Calculated properties

Crystal, Symmetry, Case, Functional, Remark, Core-level Ga 2p binding-energy shift (relative to the perfect crystal) [eV]
InGaZnO4, P2/m, "Ga–N complex (Ga_Zn–N_O), Ga and Zn ordered in rows, charge 0, on the O site with 2 Ga at 1.89 to 1.90 Å and 2 Zn at 1.99 to 2.34 Å, atom: Ga with 4 O at 1.90 to 2.00 Å and 1 N at 2.00 Å, part of the defect", PBEsol ΔSCF on r2SCAN geometries, "such values missed their lab check, which had only other elements", -0.25